crystal	symmetry	functional	incompressibility [GPa]
RbTiO<sub>2</sub>	R-3m, no. 166	DFT-LDA	137
LiLa<sub>5</sub>Si<sub>4</sub>ON<sub>10</sub>	P1, no. 1	r2SCAN meta-GGA	143
NaMg<sub>6</sub>AlGe<sub>3</sub>O<sub>13</sub>(OH)F	P-1, no. 2	r2SCAN meta-GGA	51
MnVO4	Cmcm	r²SCAN+U	104
Cs<sub>2</sub>MgTiO<sub>4</sub>	Pca2<sub>1</sub>, no. 29	r²SCAN+rVV10	57
In<sub>3</sub>GaGe<sub>10</sub>N<sub>16</sub>	P1, no. 1	r2SCAN meta-GGA	168
ScSb<sub>5</sub>O<sub>14</sub>	P2<sub>1</sub>, no. 4	r2SCAN meta-GGA	160
Mg<sub>3</sub>SnTe<sub>2</sub>I<sub>4</sub>	R-3m, no. 166	r²SCAN+rVV10	23
Rb<sub>3</sub>Ga<sub>10</sub>Sb<sub>7</sub>	I4<sub>1</sub>md, no. 109	r²SCAN+rVV10	45
Na<sub>2</sub>Ba<sub>9</sub>Sn<sub>3</sub>O<sub>4</sub>	Cmmm, no. 65	r²SCAN+rVV10	39
Rb<sub>2</sub>Ag<sub>2</sub>HfTe<sub>4</sub>	P4<sub>2</sub>/mcm, no. 132	r2SCAN meta-GGA	20
Li8Hf16N21	C2/m	r2SCAN meta-GGA	204
Ba2Pt(OH)2S2	C2/m	r2SCAN meta-GGA	43
LaBi10AuTa4O28	P1	r2SCAN meta-GGA	102
Li<sub>6</sub>Be<sub>2</sub>O<sub>5</sub>	P-1, no. 2	r2SCAN meta-GGA	82
Ni<sub>23</sub>OsO<sub>24</sub>	P-3m1, no. 164	r²SCAN+U	214
CuIr<sub>2</sub>O<sub>6</sub>	P321, no. 150	r2SCAN meta-GGA	250
Cs<sub>3</sub>Ga<sub>3</sub>Te<sub>2</sub>S<sub>4</sub>	C2/c, no. 15	r²SCAN+rVV10	17
Hg<sub>2</sub>(HF)(OH)<sub>2</sub>F<sub>2</sub>	P2<sub>1</sub>, no. 4	r²SCAN+rVV10	45
RaCu<sub>2</sub>O<sub>4</sub>	P4/mnc, no. 128	r²SCAN+U	60
CrO(PO<sub>4</sub>)	P4/n, no. 85	r2SCAN meta-GGA	41
CaCo7Si3	P4/nmm	r2SCAN meta-GGA	89
sulvanite-type Cu<sub>3</sub>VTe<sub>4</sub>	-	r2SCAN meta-GGA	34
YBiAl<sub>2</sub>O<sub>6</sub>	Pmc2<sub>1</sub>, no. 26	r2SCAN meta-GGA	200